compound	system	functional	remark	result
a-Al2O3/β-Ga2O3(-201)	O atom (bonded to 3 Al at 1.76 to 1.84 Å; 2.2 Å from the defect's centre; 2.8 Å into the amorphous Al2O3 from the interface) at an O vacancy (charge +2; 4.4 Å into the amorphous Al2O3 from the interface) in a stack	r2SCAN ΔSCF on HSE06 geometries	atoms' shifts narrowly missed their lab check; one small model of the interface; the glass has partly ordered	core-level O 1s binding-energy shift (relative to the same atom without the defect) 2.29 eV
aminated monoclinic HfO2(001), with 3.8 bridging NH2 and 3.8 bridging OH per nm²	O atom (bonded to H and C; donating an H bond to O) of intact adsorbed hexafluoroacetylacetone (enol), coverage 0.95 per nm²	r2SCAN ΔSCF on r2SCAN+rVV10 geometries	not checked against measurements; the surface is metastable, as it has a lower form; at best metastable, as a reacted form is lower; a bond of the surface opens	core-level O 1s binding-energy shift (relative to O bonded to H and C in gaseous Hhfac) -2.99 eV; initial-state part of the O 1s shift (relative to O bonded to H and C in gaseous Hhfac) -2.06 eV; final-state (screening) part of the O 1s shift (relative to O bonded to H and C in gaseous Hhfac) -0.93 eV
hydroxylated bixbyite Y2O3(111) surface with 3.1 bridging OH groups per nm²	O atom (in C2F3O2; bonded to C, and to Y of the surface) of the adsorbed product of the step OH* + CF3COOH → O2CCF3* + H2O, adsorbate coverage of 0.52 per nm²	HSE06 ΔSCF on r2SCAN+rVV10 geometries	not checked against measurements; the product may have lower forms; less sure, as electrons probably drifted into a level that the hole pulls down	core-level O 1s binding-energy shift (relative to O bonded to C in gaseous CF3COOH) -2.99 eV
amorphous Ga-Zn oxide (Ga:Zn = 1:1)	O atom (neighbours Ga at 1.88 Å (which has 4 O), Zn at 2.01 Å (4 O), Zn at 2.04 Å (4 O), Zn at 2.07 Å (4 O); 3.14 Å from the defect) at an O vacancy (charge +2; the missing O was bonded to 2 Ga and 1 Zn; nearest metals Ga at 3.0 Å, Zn at 3.0 Å, Ga at 3.0 Å, Ga at 3.0 Å and Ga at 3.7 Å)	r2SCAN ΔSCF	not checked against measurements; a learned potential made the glass; includes a lasting rearrangement of the glass; without the cell's charged background, about 0.2 eV higher per unit of positive charge	core-level O 1s binding-energy shift (relative to its element's mean in the defect-free film) 0.47 eV
amorphous In-Ga-Zn oxide (In:Ga:Zn = 2:1:3)	O atom (neighbours Ga at 1.82 Å (which has 4 O), Zn at 1.95 Å (5 O), Zn at 2.06 Å (4 O), In at 2.14 Å (6 O)), defect-free, quenched sample 5	r2SCAN ΔSCF	not checked against measurements; a learned potential made the glass	core-level O 1s binding-energy shift (relative to its element's mean in the defect-free film) 0.26 eV
non-crystalline In-Zn oxide of metal composition In:Zn = 1:1	O atom (of those within 4 Å) whose 1s level changes most at an O vacancy (charge +2)	r2SCAN ΔSCF	not checked against measurements; a learned potential made the glass; without the cell's charged background, about 0.2 eV higher per unit of positive charge; some sites aren't minima in HSE06; some sites include a lasting rearrangement of the glass	core-level O 1s binding-energy shift (relative to its element's mean in the defect-free film, mean over the 6 sites where it's bonded to 1 In and 3 Zn) 0.61 eV
non-crystalline Ga-Zn oxide of metal composition Ga:Zn = 1:5	O atom (neighbours Ga at 1.82 Å (which has 4 O), Zn at 1.97 Å (4 O), Zn at 2.04 Å (4 O), Zn at 2.07 Å (4 O)), quenched structure 5, no defects	r2SCAN ΔSCF	not checked against measurements; a learned potential made the glass	core-level O 1s binding-energy shift (relative to its element's mean in the defect-free film) 0.42 eV
amorphous InGaZnO4 of low density (5.24 g/cm³)	O atom (of those within 4 Å) whose 1s level changes most at an O vacancy holding two H (charge 0)	r2SCAN ΔSCF	not checked against measurements; a learned potential made the glass; some sites include a lasting rearrangement of the glass	core-level O 1s binding-energy shift (relative to its element's mean in the defect-free film, mean over 9 sites) 0.10 eV; core-level O 1s binding-energy shift (relative to its element's mean in the defect-free film, lowest of 9 sites) -0.90 eV; core-level O 1s binding-energy shift (relative to its element's mean in the defect-free film, highest of 9 sites) 0.82 eV; scatter (1σ) of the core-level O 1s binding-energy shift (over 9 sites) 0.50 eV
amorphous In-Zn oxide (In:Zn = 1:3)	O atom (neighbours Zn at 1.95 Å (which has 5 O), Zn at 2.00 Å (4 O), In at 2.11 Å (5 O), In at 2.28 Å (5 O); 3.44 Å from the defect) at an O vacancy holding one H (charge -1; as H on metal; the missing O was bonded to 1 In and 3 Zn; nearest metals Zn at 1.9 Å, Zn at 2.0 Å, Zn at 2.1 Å, In at 2.2 Å and Zn at 3.1 Å)	HSE06 ΔSCF on r2SCAN geometries	not checked against measurements; a learned potential made the glass; it may ionize in a larger cell; metals trap two of the electrons, and in HSE06 such forms are almost never as stable as charge +1; without the cell's charged background, about 0.2 eV higher per unit of positive charge	core-level O 1s binding-energy shift (relative to its element's mean in the defect-free film) -0.47 eV
monoclinic-phase (001) HfO2 on top of a-SiO2	O atom (bonded to 2 Si at 1.75 Å and 1 Hf at 2.19 Å; 4.4 Å from the defect's centre; 0.3 Å into the amorphous SiO2 from the interface) at an O vacancy (charge +2; 1.9 Å into the amorphous SiO2 from the interface) in a stack	PBEsol ΔSCF on HSE06 geometries	atoms' shifts narrowly missed their lab check; one small model of the interface; includes a wider rearrangement of the stack; includes this model's interface dipole	core-level O 1s binding-energy shift (relative to the mean line inside the monoclinic HfO2 without the defect) 2.92 eV; initial-state part of the O 1s shift (relative to the mean line inside the monoclinic HfO2 without the defect) 2.10 eV; final-state (screening) part of the O 1s shift (relative to the mean line inside the monoclinic HfO2 without the defect) 0.82 eV
(101)-oriented α-cristobalite SiO2 with a single-silanol surface concentration of 4.9 × 10¹⁴ cm⁻²	O atom (in BrHOSb; bonded to H and Sb; accepting an H bond from O, donating an H bond to O) of the adsorbed product of the step O-SbBr2* + H2O → O-SbBr(OH)* + HBr (earlier: SbBr3 binds at O-H and loses Br as HBr), adsorbate coverage of 0.61 per nm²	r2SCAN ΔSCF on r2SCAN+rVV10 geometries	not checked against measurements; the product may have lower forms; less sure, as electrons probably drifted into a level that the hole pulls down	core-level O 1s binding-energy shift (relative to O bonded to 2 H in gaseous H2O) -2.10 eV; final-state (screening) part of the O 1s shift (relative to O bonded to 2 H in gaseous H2O) -2.94 eV
clean (001)-oriented monoclinic ZrO2 surface	O atom (in ClMoO2; bonded to Mo, and to Zr of the surface; O-Mo 1.77 Å, O-surface Zr 2.20 Å) of reacted MoO2Cl2 (split into ClMoO2 (on O and Zr) and Cl (on Zr)), adsorbate coverage of 0.93 per nm²	PBEsol ΔSCF on r2SCAN+rVV10 geometries	not checked against measurements; the surface is metastable, as it has a lower form; other products may be lower	core-level O 1s binding-energy shift (relative to O bonded to Mo in gaseous MoO2Cl2) -2.19 eV
SiO2/strained-Si0.5Ge0.5(001) (in-plane lattice constant of Si)	O atom (bonded to 2 Si at 1.62 Å with an angle of 128°; 2.5 Å from the defect's centre; 3.6 Å into the amorphous SiO2 from the interface) at interstitial H (charge 0; spin moment 1 μB; 1.8 Å into the amorphous SiO2 from the interface) in a stack	HSE06 ΔSCF	atoms' shifts narrowly missed their lab check; one small model of the interface; the alloy is an ordered stand-in; the mean of any spin-split line	core-level O 1s binding-energy shift (relative to the mean line inside the amorphous SiO2 without the defect) -0.38 eV
Al2O3 on Si(001)	O atom (bonded to 2 Al at 1.72 to 1.76 Å with an angle of 139°; 3.2 Å from the defect's centre; 1.9 Å into the amorphous Al2O3 from the interface) at a Si dangling bond (backed by three Si) with P in place of the Si (charge 0; 0.7 Å into the Si from the interface) in a stack	r2SCAN ΔSCF on HSE06 geometries	atoms' shifts narrowly missed their lab check; one small model of the interface	core-level O 1s binding-energy shift (relative to the same atom without the defect) -0.21 eV
β-Si3N4(0001) with 6.0 NH2 and 6.0 NH per nm²	O atom (in C4FeO4; bonded to C; one of 4 alike) of the adsorbed product of the step Fe(CO)5 → Fe(CO)4* + CO, coverage 0.67 per nm²	HSE06 ΔSCF on r2SCAN+rVV10 geometries	not checked against measurements; the product may have lower forms; less sure, as electrons probably drifted into a level that the hole pulls down	core-level O 1s binding-energy shift (relative to O bonded to C in gaseous Fe(CO)5, a mean over 5 such atoms) -2.92 eV
SiO2 layer on the (110) surface of silicon	O atom (bonded to 2 Si at 1.61 to 1.62 Å with an angle of 153°; 2.5 Å from the defect's centre; 4.9 Å into the amorphous SiO2 from the other interface) at an O vacancy (charge 0; 5.5 Å into the amorphous SiO2 from the interface) in a stack	PBEsol ΔSCF on HSE06 geometries	atoms' shifts narrowly missed their lab check; one small model of the interface	core-level O 1s binding-energy shift (relative to the mean line inside the amorphous SiO2 without the defect) -0.10 eV; initial-state part of the O 1s shift (relative to the mean line inside the amorphous SiO2 without the defect) 0.08 eV; final-state (screening) part of the O 1s shift (relative to the mean line inside the amorphous SiO2 without the defect) -0.18 eV
amorphous HfO2 film on amorphous InGaZn4O7	O atom (bonded to 1 H at 0.99 Å, 1 Zn at 2.01 Å and 1 In at 2.10 Å; bonded to the added H; 5.0 Å into the amorphous InGaZn4O7 from the interface) at Hf on Zn's site with added H (charge +3; 3.5 Å into the amorphous InGaZn4O7 from the interface) in a stack	r2SCAN ΔSCF on HSE06 geometries	atoms' shifts narrowly missed their lab check; one small model of the interface; includes a wider rearrangement of the stack	core-level O 1s binding-energy shift (relative to the mean line inside the amorphous InGaZn4O7 without the defect) 1.27 eV
non-crystalline In-Zn oxide of metal composition In:Zn = 1:5	O atom (neighbours Zn at 1.89 Å (which has 4 O), Zn at 1.97 Å (4 O), Zn at 1.98 Å (4 O), Zn at 2.05 Å (4 O)), quenched structure 5, no defects	r2SCAN ΔSCF	not checked against measurements; a learned potential made the glass	core-level O 1s binding-energy shift (relative to its element's mean in the defect-free film) 0.14 eV
amorphous SiO2 film on amorphous InGaZnO4	O atom (bonded to 1 S at 1.53 Å and 1 Ga at 1.92 Å with an angle of 131°; bonded to the added S; 3.4 Å into the amorphous InGaZnO4 from the interface) at an O vacancy with added S (charge +6; 2.8 Å into the amorphous InGaZnO4 from the interface) in a stack	HSE06 ΔSCF	atoms' shifts narrowly missed their lab check; one small model of the interface; includes a wider rearrangement of the stack; an unsure alignment; atoms move off their sites; the passivant doesn't stay bonded at the defect	core-level O 1s binding-energy shift (relative to the mean line inside the amorphous InGaZnO4 without the defect) 2.62 eV
HfO2/SiO2/Si0.75Ge0.25(001) (channel strained to Si)	O atom (bonded to 2 Si at 1.66 Å with an angle of 157°; 1.4 Å from the defect's centre; 0.3 Å into the Si0.75Ge0.25 from the Si0.75Ge0.25/SiO2 interface at the channel's upper face) at a Si vacancy (charge -2; 1.7 Å into the Si0.75Ge0.25 from the Si0.75Ge0.25/SiO2 interface at the channel's upper face) in a stack	r2SCAN ΔSCF on HSE06 geometries	atoms' shifts narrowly missed their lab check; one small model of the interface; the alloy is an ordered stand-in; atoms move off their sites; includes this model's interface dipole	core-level O 1s binding-energy shift (relative to the mean line inside the amorphous SiO2 on the channel's upper face without the defect) -1.85 eV
sandwich of non-crystalline Ta2O5 between TiN(001) slabs (oxygen content raised by 5.2 atoms per nm²)	O atom (bonded to 2 Ta at 1.88 to 1.97 Å with an angle of 138°; 2.5 Å from the defect's centre; 4.1 Å into the amorphous Ta2O5 from the electrode's outer plane) at interstitial O (1.8 Å into the amorphous Ta2O5 from the electrode's outer plane) in a stack	r2SCAN ΔSCF	atoms' shifts narrowly missed their lab check; one small model of the interface; includes a wider rearrangement of the stack	core-level O 1s binding-energy shift (relative to the same atom without the defect) -0.54 eV
amorphous Al2O3 with 7.2 F per nm²	O atom (bonded to C, and to Al of the surface) of intact adsorbed CO2, coverage 0.90 per nm²	HSE06 ΔSCF on r2SCAN+rVV10 geometries	not checked against measurements; one small patch, and a learned potential made the glass; the surface is metastable, as it has a lower form	core-level O 1s binding-energy shift (relative to O bonded to C in gaseous CO2) 1.09 eV
non-crystalline In-Zn oxide of metal composition In:Zn = 5:1	O atom (neighbours In at 2.07 Å (which has 5 O), In at 2.13 Å (5 O), In at 2.13 Å (5 O), In at 2.22 Å (5 O)), quenched structure 7, no defects	LAK ΔSCF on r2SCAN geometries	not checked against measurements; a learned potential made the glass	core-level O 1s binding-energy shift (relative to its element's mean in the defect-free film) 0.35 eV
sinoite (Si2N2O)	Cu dopant on a Si site, charge -3, atom: O with 1 Si at 1.55 Å and 1 Cu at 2.03 Å, 2.0 Å from the defect	PBEsol ΔSCF on r2SCAN geometries	such values missed their lab check	core-level O 1s binding-energy shift (relative to the perfect crystal) -4.70 eV
SiO2 layer on the 4H-SiC(11-20) surface	O atom (bonded to 3 Si at 1.84 to 1.86 Å; 0.3 Å from the defect's centre; 2.5 Å into the 4H-SiC from the interface) at a C vacancy (charge +2; 2.2 Å into the 4H-SiC from the interface) in a stack	PBEsol ΔSCF on HSE06 geometries	atoms' shifts narrowly missed their lab check; one small model of the interface; atoms move off their sites	core-level O 1s binding-energy shift (relative to the same atom without the defect) 2.13 eV; initial-state part of the O 1s shift (relative to the same atom without the defect) 3.09 eV; final-state (screening) part of the O 1s shift (relative to the same atom without the defect) -0.96 eV
orthorhombic Hf0.5Zr0.5O2(100) on amorphous SiO2	O atom (bonded to 1 Zr at 1.93 Å and 1 Hf at 1.94 Å with an angle of 126°; 2.5 Å from the defect's centre; 0.5 Å into the orthorhombic Hf0.5Zr0.5O2 from the interface) at an O vacancy (charge 0; 3.0 Å into the orthorhombic Hf0.5Zr0.5O2 from the interface) in a stack	PBEsol ΔSCF on HSE06 geometries	atoms' shifts narrowly missed their lab check; one small model of the interface; the alloy is an ordered stand-in	core-level O 1s binding-energy shift (relative to the same atom without the defect) -0.05 eV; initial-state part of the O 1s shift (relative to the same atom without the defect) 0.07 eV; final-state (screening) part of the O 1s shift (relative to the same atom without the defect) -0.12 eV
amorphous HfO2 on monolayer WSe2	O atom (bonded to 1 H at 0.96 Å and 2 Hf at 2.13 to 2.14 Å; 3.3 Å from the defect's centre; 1.5 Å into the amorphous HfO2 from the interface) at interstitial H (charge +1; 1.7 Å into the amorphous HfO2 from the interface) in a stack	r2SCAN ΔSCF on HSE06+D3(BJ) geometries	atoms' shifts narrowly missed their lab check; one small model of the interface; includes a wider rearrangement of the stack	core-level O 1s binding-energy shift (relative to the same atom without the defect) 0.32 eV
non-crystalline In-Ga oxide of metal composition In:Ga = 1:5	O atom (neighbours Ga at 1.83 Å (which has 4 O), Ga at 1.86 Å (4 O), In at 2.27 Å (5 O); 3.31 Å from the defect) at an O vacancy (charge 0; the missing O was bonded to 3 Ga; nearest metals Ga at 1.7 Å, Ga at 2.2 Å, Ga at 2.2 Å, Ga at 3.4 Å and Ga at 3.5 Å)	r2SCAN ΔSCF	not checked against measurements; a learned potential made the glass; includes a lasting rearrangement of the glass	core-level O 1s binding-energy shift (relative to its element's mean in the defect-free film) 0.26 eV
amorphous In-Ga oxide (In:Ga = 1:2)	O atom (neighbours Ga at 1.87 Å (which has 5 O), Ga at 1.88 Å (5 O), In at 2.07 Å (6 O); 3.24 Å from the defect) at an O vacancy holding one H (charge +1; as H on metal; the missing O was bonded to 2 In and 1 Ga; nearest metals Ga at 1.9 Å, In at 2.7 Å, Ga at 3.0 Å, Ga at 3.2 Å and In at 3.2 Å)	LAK ΔSCF on r2SCAN geometries	not checked against measurements; a learned potential made the glass; without the cell's charged background, about 0.2 eV higher per unit of positive charge	core-level O 1s binding-energy shift (relative to its element's mean in the defect-free film) -1.05 eV
non-crystalline In-Zn oxide of metal composition In:Zn = 2:1	O atom (neighbours In at 2.07 Å (which has 4 O), In at 2.15 Å (6 O), In at 2.24 Å (6 O), In at 2.30 Å (6 O)), quenched structure 3, no defects	HSE06 ΔSCF on r2SCAN geometries	not checked against measurements; a learned potential made the glass	core-level O 1s binding-energy shift (relative to its element's mean in the defect-free film) 0.30 eV
clean GaN(10-10) surface	O atom (in OH; bonded to H, and to Ga of the surface) of reacted H2O (split into OH (on Ga) and H (on N)), adsorbate coverage of 1.01 per nm²	PBEsol ΔSCF on r2SCAN+rVV10 geometries	not checked against measurements; other products may be lower	core-level O 1s binding-energy shift (relative to O bonded to 2 H in gaseous H2O) -4.29 eV
hydroxylated w-ZnO(0001) with a bridging OH coverage of 5.6 nm⁻²	O atom (bonded to H and C, and to Zn of the surface; donating an H bond to O) of intact adsorbed iPrOH, adsorbate coverage of 0.92 per nm²	PBEsol ΔSCF on r2SCAN+rVV10 geometries	not checked against measurements; the slab has an unscreened polarization field; at best metastable, as a reacted form is lower; a bond of the surface opens	core-level O 1s binding-energy shift (relative to O bonded to H and C in gaseous iPrOH) -3.21 eV